Calculated properties

formula, system, functional, remark, C_Q(⁶⁷Zn) [MHz]
a-In-Zn-O (cation ratio In:Zn = 1:3), "Zn atom (bonded to 4 O at 1.96 to 2.08 Å) (the higher in coupling of 2 such), defect-free, melt-quenched sample 5", r2SCAN with semicore states, such values missed their lab check; a learned potential made the glass, 21.4